r2SCAN run on Ti-Ru-Rh compound Ti2RuRh (Fm-3m) finished: Fermi-level density of states = 0.83 per eV per atom
r²SCAN+rVV10 run on Ba2SbO2SBr (P21/m) finished: mh* at 20° from [10−1] = 1.9 m_e, mh* (∥ b) = 2.5 m_e, mh* at 19° from [101] = 3.6 m_e
HSE06 run on CuAg2Cl2F (Cmc21) finished: theoretical bandgap energy = 2.00 eV
r2SCAN run on Hf-Co-Rh-Bi compound Hf2CoRhBi2 (Pm) finished: shortest Hf–Co distance = 2.64 angstrom, shortest Co–Bi distance = 2.66 angstrom, shortest Hf–Rh distance = 2.71 angstrom, shortest Rh–Bi distance = 2.74 angstrom